amorphous InGaZnO4, In atom (bonded to 6 O; 3.64 Å from the defect) at interstitial H (charge -1; as H on metal; nearest metals Zn at 1.6 Å, Zn at 1.8 Å, In at 2.7 Å, In at 2.7 Å and Zn at 3.2 Å) / r2SCAN meta-GGA (remark: such values missed their lab check, which had only other elements; a learned potential made the glass; usually not the lowest form at this charge; includes a lasting rearrangement of the glass; the sign means little, as η is near 1) / quadrupole coupling constant C_Q of ¹¹⁵In 269 MHz / electric-field-gradient (EFG) asymmetry η 0.93